Computed values

Within r2SCAN, the (0001) KYHf3CN4 surface (space group R3m, No. 160) (remark: may be polar) is found to have a γ_surf of 0.8 J/m2.

Within r2SCAN+rVV10, the (110) CsYAgTe3 surface (space group Cmcm, No. 63) is found to have a γ_surf of 0.4 J/m2.

the (001) Ag3Cd3In surface (space group Ama2, No. 40) was studied in PBEsol, where its γ_surf equals 0.7 J/m2.

Within r2SCAN+rVV10, the (100) Bi2OSe2 surface (space group C2/m, No. 12) is found to have a γ_surf of 0.2 J/m2.

the (111) ZnMo2O4 surface (space group Fd-3m, No. 227) was studied in r2SCAN+U (remark: may be polar), where its γ_surf equals 1.7 J/m2.

Within r2SCAN, the (101) MgMnB4 surface (space group Pbam, No. 55) is found to have a γ_surf of 2.4 J/m2.

Within r2SCAN+D4, the (010) Bi4As4O11S surface (space group P1, No. 1) is found to have a γ_surf of 0.3 J/m2.

the (113) Mg2AuGa8 surface (space group P4/mmm, No. 123) was studied in r2SCAN, where its γ_surf equals 0.5 J/m2.

Within r2SCAN, the (11-20) MnCo3 surface (space group P63/mmc, No. 194) (remark: perhaps lowered by a distortion) is found to have a γ_surf of 1.3 J/m2.

Within r2SCAN, the (201) surface of MgRh2PdBi2 (space group Cmmm) is found to have a γ_surf of 0.8 J/m2.

Within r2SCAN+rVV10, the (014) surface of WMoTe2S2 (space group Pmn21) is found to have a γ_surf of 0.6 J/m2.

Within r2SCAN+rVV10, the (001) AuIn5Te8 surface (space group P-42m, No. 111) is found to have a γ_surf of 0.2 J/m2.

the (100) perovskite CaSnO3 surface was studied in r2SCAN, where its γ_surf equals 1.5 J/m2.

Within r2SCAN+rVV10, the (101) tetragonal SiS2 surface is found to have a γ_surf of 0.9 J/m2.

The (130) surface of Sr2HgAs2 (space group Cmc21) was studied in r2SCAN+rVV10, where its γ_surf equals 0.8 J/m2.

Within r2SCAN, the (10-3) Sc2Zr2GeO6(BO3)2 surface (space group C2, No. 5) is found to have a γ_surf of 1.2 J/m2.

Within r2SCAN, the (123) surface of Co2OsGe4 (space group I41/a) (no spin) is found to have a γ_surf of 1.7 J/m2.

Within r2SCAN+rVV10, the (01-15) Bi2Hg3O6 surface (space group R-3c, No. 167) is found to have a γ_surf of 0.3 J/m2.

Within r2SCAN+rVV10, the (22-3) surface of RbSbS2 (space group C2/c) (remark: perhaps lowered by a distortion) is found to have a γ_surf of 0.3 J/m2.

Within r2SCAN, the (100) IrSiP surface (space group Pmn21, No. 31) is found to have a γ_surf of 1.8 J/m2.

The (100) surface of TiSn2O4 (space group P42/mbc) was studied in r2SCAN, where its γ_surf equals 0.3 J/m2.

Within PBEsol, the (11-24) V6ON5 surface (space group P-62m, No. 189) is found to have a γ_surf of 3.5 J/m2.

Within r2SCAN, the (10-12) CsCd2InTe4 surface (space group P3121, No. 152) is found to have a γ_surf of 0.2 J/m2.

Within r2SCAN+rVV10, the (03-31) ordered CuMg2.5Cd1.5I9 surface (space group P321, No. 150) (remark: perhaps lowered by a distortion) is found to have a γ_surf of 0.2 J/m2.

the (11-20) LiIrMo3O8 surface (space group P63mc, No. 186) was studied in r2SCAN+U, where its γ_surf equals 1.5 J/m2.

Within r2SCAN+rVV10, the (010) In4Bi3 surface (space group P21/m, No. 11) is found to have a γ_surf of 0.5 J/m2.

the (10-11) Y3ZrO6 surface (space group R-3, No. 148) was studied in r2SCAN+rVV10 (remark: may be polar), where its γ_surf equals 1.3 J/m2.

Within r2SCAN+rVV10, the (111) NF3 surface (space group P213, No. 198) is found to have a γ_surf of 0.1 J/m2.

the (230) Mg3WN4 surface (space group Pmn21, No. 31) was studied in r2SCAN, where its γ_surf equals 1.3 J/m2.

Within r2SCAN, the (011) YScTe2SeS surface (space group P1, No. 1) is found to have a γ_surf of 0.2 J/m2.

Within r2SCAN+rVV10, the (01-12) (As2)(S6)2(As4O6)2 surface (space group R-3m, No. 166) is found to have a γ_surf of 0.1 J/m2.

Within r2SCAN, the (10-10) surface of Be3V2O8 (space group R3) is found to have a γ_surf of 0.9 J/m2.